{"formula": "CdZn7S7Se", "sg": "P3m1", "case": "Sb substituting for Se, 1 in 4", "xc": "SOGGA", "remark": "doubtful: it includes the strain energy of another functional's geometry", "substitution energy [eV]": 2.07}
{"formula": "SnSi₂As₄", "sg": "P4̄2m, tetragonal", "case": "Bi on the Sn site, 1-in-4 replacement", "xc": "PET-OMat-S+D3(BJ) (machine-learned potential)", "substitution energy [eV]": 0.90}
{"formula": "chalcopyrite silver indium sulfide", "xc": "r2SCAN+rVV10", "calculated widest gap near the Fermi level [eV]": 0.785, "calculated gap between filled and empty levels [eV]": 0.785, "experiment": "band gap 1.9 eV (chalcopyrite, direct, at unspecified low temperature, electroreflectance)"}
{"formula": "CuNiCo₂", "sg": "P3m1, trigonal", "xc": "SevenNet-0 (machine-learned potential)", "formation energy [eV/atom]": 0.06}
{"formula": "(112̄0)-oriented Ga₄NiCo₂Ir surface", "sg": "R3̄m, rhombohedral", "case": "6.2 Å thick film", "xc": "DFT-PBEsol", "density of states within about 0.2 eV of the Fermi level [states/eV per atom]": 0.626, "spin polarisation near the Fermi level [%]": 2.83, "largest spin moment on one atom [μB]": 0.400}
{"formula": "Pd3Te4", "sg": "Fd-3m", "case": "S substituting for Te, 12.5% S", "xc": "DFT (LDA)", "density of states within about 0.4 eV of the Fermi level [states/eV per atom]": 0.547}
{"formula": "Cu5Si2S7", "sg": "P1", "case": "Ni substituting for Cu (site 3 of 3), 1 in 10", "xc": "vdW-DF2", "remark": "doubtful: it includes the strain energy of another functional's geometry", "substitution energy [eV]": 0.08}
{"formula": "SnSTe", "sg": "I4₁md, tetragonal", "case": "neutral S antisite on the Sn site, 24-atom simulation cell", "xc": "DFT-PBEsol", "remark": "doubtful: this method may have relaxed the cell to another structure than the given one", "density of states within about 0.4 eV of the Fermi level [states/eV per atom]": 0.366}
{"formula": "HfCaLi₂F₈", "sg": "I4̄, tetragonal", "case": "Se on the F site (next to 1 Hf and 1 Li), 1-in-32 replacement", "xc": "DFT-HSE06", "lattice constant a [Å]": 5.197, "lattice constant c [Å]": 10.59, "mean distance from the doped site to its 2 nearest neighbours [Å]": 2.487, "change in volume per atom [%]": 3.678}
{"formula": "NiCo₂FeB₄", "sg": "Pm, monoclinic", "case": "Cr on the Fe site, 1-in-4 replacement", "xc": "BEEF-vdW", "density of states within about 0.4 eV of the Fermi level [states/eV per atom]": 0.472}
{"formula": "Ga₅InSr₃Ba₂", "sg": "P6̄m2, hexagonal", "xc": "DFT-r2SCAN", "lattice constant a [Å]": 5.906, "lattice constant c [Å]": 10.74}
{"formula": "aluminum niobate (AlNbO₄)", "sg": "I4₁md, tetragonal", "case": "Cd on the Al site, 1-in-6 replacement", "xc": "PET-OMat-S (machine-learned potential)", "substitution energy [eV]": 6.34}